Computed values

With DFT-HSE06, we obtain for the (100) surface plane of tetragonal ZnIn2SnSb4 (zinc indium tin antimonide) (space group I-42m) (9.6 Å film) an electron affinity (EA) of 4.36 eV.
Calculations on B on the Zn site in Rb$_2$ZnPo$_2$ (space group Ibam, orthorhombic) (1 in every 6 substituted) with DFT-r2SCAN yield a substitution energy E_sub of 3.77 eV.
With r2SCAN+D3(BJ), we obtain for the neutral Ag vacancy (V_Ag) in monoclinic AgCd2GaSe4 (silver cadmium gallium selenide) (space group Cm) (32-atom cell, from the pure elements) a ΔEf of 0.79 eV.
Calculations on hexagonal MnIr5Sn6 intermetallic (space group P-62m) (close pair) with DFT-r2SCAN yield a closest separation of the Mn atom pair of 2.776 Å.
Calculations on orthorhombic HfZn2Ga2 intermetallic (space group Cmcm) with r2SCAN+rVV10+SOC yield an electronic density of states near the Fermi level (within about 0.2 eV) of 0.300 states/eV per atom.
Calculations on the neutral H interstitial (H_i) in tetragonal Nb8Pd intermetallic (space group I4/mmm) (27-atom cell) with DFT-PBEsol yield an electronic density of states near the Fermi level (within about 0.4 eV) of 0.848 states/eV per atom.
Calculations on the (10-10) surface plane of rhombohedral Ru5Co intermetallic (space group R32) (8.0 Å film) with DFT-r2SCAN yield an electronic density of states near the Fermi level (within about 0.2 eV) of 1.049 states/eV per atom, a spin polarization near the Fermi level of -0.81 % and a maximum site-projected spin moment of 2.091 Bohr magnetons.
With MS2, we obtain for cubic Mn3FeAu8Zn4 intermetallic (space group Pm-3m) an electronic density of states near the Fermi level (within about 0.4 eV) of 0.412 states/eV per atom, a spin polarization near the Fermi level of -31.28 % and a maximum site-projected spin moment of 3.858 Bohr magnetons.